Calculated properties

| Compound | Space group | Method | Result |
|---|---|---|---|
| PbSi4CGe4 | Imm2, No. 44 | r2SCAN | mass density 5.017 g/cm3; mean nearest-neighbour distance 2.313 angstrom; cell length a 3.778 angstrom; unit cell dimension b 3.915 angstrom; length of lattice vector c 27.84 angstrom; Pb-site bond length averaged over the 2 nearest neighbours 2.371 angstrom |
| ordered Hf0.6Ti0.4N | Immm, No. 71 | PBEsol | mass density 10.99 g/cm3; mean nearest-neighbour distance 2.164 angstrom; cell length a 3.104 angstrom; unit cell dimension b 4.400 angstrom; length of lattice vector c 15.51 angstrom; Ti-site bond length averaged over the 6 nearest neighbours 2.171 angstrom |
| HfBaS2 | R3m, No. 160 | PBEsol | mass density 5.334 g/cm3; mean nearest-neighbour distance 2.547 angstrom; cell length a 4.186 angstrom; length of lattice vector c 23.39 angstrom; average distance from the S site to its first coordination shell 2.460 angstrom |
| ScKCs2I6 | Fm-3m, No. 225 | r2SCAN | mass density 3.845 g/cm3; mean nearest-neighbour distance 3.232 angstrom; cell length a 12.43 angstrom; Sc-site bond length averaged over the 6 nearest neighbours 2.885 angstrom |